## Li2O (space group Fm-3m), Ir substitutional on Li, 1 out of 32
PBE0 results
total spin moment per cell: 2 μB
largest local magnetic moment (spin contribution): 1.473 μB

## HfCoAl5 (space group P4/mmm), neutral Al on the Hf site, vs. pure elements, 28 atoms/cell
mBEEF results
formation energy: 2.2 eV

## LaMn4Al8 (space group C2/m)
HSE06 results
remark: not the ground state
mean density of states in a window of roughly ±0.4 eV centred on EF: 0.339 states/eV per atom
spin polarisation near the Fermi level: -35.14 %
largest local magnetic moment (spin contribution): 3.936 μB

## Nb3WMo2 (space group Cmmm), (100) facet, t_film = 4.5 Å
r2SCAN results
mean density of states in a window of roughly ±0.2 eV centred on EF: 1.194 states/eV per atom